Formula; Space group; Case; Functional; Remark; Density of states within about 0.2 eV of the Fermi level [states/eV per atom]
Ti₂GaC (titanium gallium carbide); R3m; (112̄0) surface, film 4.6 angstroms in thickness; r²SCAN; -; 0.797
SrCaNiZn; R3m; (11-20) surface, 8.3 Å film; MS0; doubtful; 0.541